First-principles data

## chalcopyrite ZnGeP2 (I-42d)
strained cells' levels (r²SCAN, without spin-orbit coupling) results
holes' deformation potential: 2.0 eV